Calculated properties

AlB2-type TaB2 in P6/mmm by GGA-PBEsol => ρ 12.42 g/cm^3, E_hull (compound itself excluded from the hull) 33 meV per atom, D(EF) 0.32 per eV per atom [expt.: density 12620 kg/m³ (hexagonal)]